Simulation summary

Q: What does vdW-DF3-opt1 give for MgCd3S2Se2 (R3m)?
A: The calculated lowest direct bandgap is 0.725 eV.

Q: What does rMS-RPBEl give for LiTaRuPb (F-43m)?
A: The calculated lowest direct bandgap is 1.508 eV.